Simulation summary

formula, space group, system, theory, remark, result
KF·2H₂O, "Pmc2₁, orthorhombic", "substitutional Cl on the O site (Cl_O), site 2a at 0 0.3 0.29, in the growth that favours it most", r2SCAN+rVV10 with HSE06 band edges, -, formation energy (E_F = E_g/2) 2.04 eV
AgCuGa₂Se₄, "I4̄, tetragonal", "Ga vacancy defect (Vac_Ga), site 2d at 0 0.5 0.75, in the growth that favours it most", r2SCAN with HSE06 band edges, further charges may be stable, "defect formation energy ΔH_D,q (q = +1, E_F = E_V) 2.30 eV; defect formation energy ΔH_D,q (q = -1, E_F = E_V) 2.31 eV; defect formation energy ΔH_D,q (q = -2, E_F = E_V) 2.68 eV; defect formation energy ΔH_D,q (q = -3, E_F = E_V) 3.92 eV"
Ca₀.₅Sr₁.₅N, "R3̄m, rhombohedral", disordered solid solution, r2SCAN+rVV10, -, average nearest-neighbor distance d(Ca–N) 2.43 Å; average nearest-neighbor distance d(Sr–N) 2.59 Å
BaPr2MnS5, I4/mcm, "(001) surface, ending in half a plane of BaMn over 2 S, from the bulk band edges", HSE06, 4f levels left out, ionization energy 4.04 eV